- Ni<sub>2</sub>PdF<sub>6</sub> (No. 136): HSE06 maximum absolute local magnetic moment on Ni (atomic-sphere integration) 1.75 μ_B, maximum absolute local magnetic moment on Pd (atomic-sphere integration) 1.46 μ_B
- Ba5Nd8Mn4O21 (I4/m): HSE06 (remark: 4f moments left out) maximum absolute local magnetic moment on Mn (atomic-sphere integration) 4.00 μ_B